Simulation summary

[DFT-r2SCAN] (101) tetragonal Mn₄FeNi₅ surface (No. 123), 10.7 Å thick film: net magnetic moment μ = 2.29 μ_B/atom
[DFT-r2SCAN] MgCu₂In, thin film exposing the (110) face, ~11 Å thick, outermost Cu replaced by Zn (remark: doubtful): density of electronic states g(E) within roughly 0.2 eV on either side of the Fermi level = 0.291 states/eV per atom
[DFT-PBEsol] (112̄0) rhombohedral NaHgF₃ surface (No. 161), 11.7 Å thick film: γ_surf = 0.28 J/m²
[r2SCAN+SOC] (101) tetragonal Sr₂Pd surface (No. 140), 12.7 Å thick film: density of electronic states g(E) within roughly 0.2 eV on either side of the Fermi level = 0.545 states/eV per atom
[DFT-PBEsol] Fe₃Pt, thin film exposing the (100) face, ~7 Å thick, outermost Fe replaced by Mn: WF = 4.21 eV
[DFT-HSE06] tetragonal Ag₄CuAuN₂Te₈ (No. 81): theoretical band gap = 0.00 eV
[DFT-r2SCAN] tetragonal Rh₈Ni (No. 139): density of electronic states g(E) within roughly 0.2 eV on either side of the Fermi level = 1.513 states/eV per atom
[r2SCAN+rVV10] rhombohedral MnNiSTe (No. 160), 2D form, 2 monolayers (remark: doubtful): cleaving energy = 0.41 J/m²
[DFT (LDA)] monoclinic Hg₂ZnSTe₂ (No. 8), substitutional antimony on the tellurium site (Sb_{Te}) (site 2 of 4), substitution level 1/12: theoretical gap between the highest occupied and lowest unoccupied levels = 0.000 eV
[DFT-r2SCAN] trigonal Ba₃Hf₂ZrO₉ (No. 164), neutral missing barium atom (V_{Ba}) (site 1 of 2), cell size N_atoms = 45: average outward displacement of the defect's nearest neighbors = 0.114 Å, greatest distance moved by any host atom = 0.126 Å
[DFT-PBEsol] CoPd2 (C2/m), (001) surface, 5.9 Å film: mean nearest-neighbour distance = 2.508 Å, geometric slab thickness excluding atomic radii = 4.197 Å, shortest interatomic distance = 2.480 Å
[DFT-HSE06] In2BP3 (I-4m2), (100) surface, 7.5 Å film: valence band maximum below the vacuum level = 4.88 eV